We ran PBEsol on TiZrGe2Si2 (space group F222, No. 22) and found that its average volume per atom is 15.8 Å^3/atom.
We ran r2SCAN+SOC on ZrTaAlC (space group P6_3mc, No. 186) and found that its average volume per atom is 15.6 Å^3/atom.